DFT results

Compound; Space group; Case; Theory; Remark; Result
(11-20) rhombohedral SrPdF6 surface; R-3m; thickness t = 14.5 Å; HISS; -; electron affinity 6.1 eV
rhombohedral Sb2Te3; R-3m; Hg dopant on a Sb site (Hg_{Sb}), 1 in every 14 substituted; rev-vdW-DF2; -; substitution energy 0.5 eV
monoclinic Ta3Nb3Ga2N2; Cm; -; GGA-PBEsol; -; volume 14 Å³ per atom
hexagonal V5Si3; -; Ti dopant on a vanadium site (Ti_{V}) (15-fold site), 1 in every 20 substituted; GGA-PBEsol; doubtful: two programs disagree under PBEsol; net spin moment of the cell 0.000 μB